monoclinic Ba$_{2}$Si$_{3}$O$_{8}$ (dibarium trisilicate) [P2$_{1}$/c, No. 14] (for T = 300 K) was studied in r2SCAN, where its lattice contribution to the thermal conductivity parallel to a equals 1.3 W/m·K, its κ$_{ph}$ ∥ b equals 2.2 W/m·K and its lattice thermal conductivity κ$_{l}$ in the c direction equals 1.3 W/m·K.